DFT results

r2SCAN+U+rVV10 predicts that Hg$_{2}$MnF$_{6}$ in C2/m has a formation energy of -2.0 eV per atom.

r2SCAN gives GaSi$_{2}$ in C2/c a formation energy of 0.0 eV per atom.